Computed values

r²SCAN with HSE06's shift predicts that non-crystalline GeSbTeSe (atomic ratio Ge:Sb:Te:Se = 21:10:36:33) (remark: a learned potential made the glass; this method failed a lab check: Tauc gap, between like materials) has a calculated optical band gap (Tauc) of 0.930 eV.
r²SCAN+rVV10 predicts that non-crystalline Hf17Si12.1Ta3.6O67.3 (remark: a learned potential made the glass) has a density of 6.397 g cm⁻³, a Young's modulus of 97.5 GPa, a mean number of nearest neighbours around a cation of 5.30, a mean bond length ⟨d⟩ of 1.944 Å and a formation energy of -3.33 eV/atom.
DFT (r2SCAN) gives amorphous Si64Al27Ca9 oxynitride with 23% N (remark: a learned potential made the glass) a static relative permittivity εr of 7.09.
r²SCAN+rVV10 predicts that non-crystalline Sn22.4In10.3Ga2.8O64.5 (remark: a learned potential made the glass) has a density of 6.638 g cm⁻³, a Young's modulus of 125 GPa, a mean number of nearest neighbours around a cation of 5.75, a mean bond length ⟨d⟩ of 2.084 Å and a formation energy of -1.78 eV/atom.
DFT (r2SCAN) gives non-crystalline Si20.8Y15.1O64.2 (remark: a learned potential made the glass) a formation energy of -3.282 eV/atom.
DFT (r2SCAN) predicts that a-CoFeB (atomic ratio Co:Fe:B = 66:20:14) (remark: a learned potential made the glass) has a density of 8.244 g cm⁻³, an average number of nearest neighbors per atom of 12.3, a mean bond length ⟨d⟩ of 2.453 Å and a formation energy of 0.0404 eV/atom.
a learned potential predicts that non-crystalline GeAsS (atomic ratio Ge:As:S = 7:21:72) has a density of 2.603 g cm⁻³, an atomic number density of 35.70 atoms/nm³ and an average number of nearest neighbors per atom of 2.35.
r²SCAN with HSE06's shift predicts that non-crystalline Hf–La–O–N (25.1 at.% Hf, 15.4 at.% La, 31.5 at.% O and 27.9 at.% N) (remark: a learned potential made the glass) has a calculated optical band gap (Tauc) of 3.20 eV and a n (λ = 633 nm) of 2.390.
r²SCAN with HSE06's shift gives non-crystalline Si–Ca–B–O–N (30.6 at.% Si, 10.5 at.% Ca, 2.6 at.% B, 18 at.% O and 38.3 at.% N) (remark: a learned potential made the glass) a calculated optical band gap (Tauc) of 4.63 eV and a n (λ = 633 nm) of 1.893.
r²SCAN with HSE06's shift predicts that non-crystalline GaSbTeSe (atomic ratio Ga:Sb:Te:Se = 17:27:50:6) (remark: a learned potential made the glass) has a n (λ = 1550 nm) of 4.388.
DFT (r2SCAN) predicts that non-crystalline La34.4Hf4.7O60.9 (remark: a learned potential made the glass) has a static relative permittivity εr of 25.8.
r²SCAN+rVV10 gives amorphous Hf50Ti30Sr20 oxide (remark: a learned potential made the glass) a density of 6.966 g cm⁻³, a Young's modulus of 114 GPa, a mean number of nearest neighbours around a cation of 6.37, a mean bond length ⟨d⟩ of 2.184 Å and a formation energy of -3.57 eV/atom.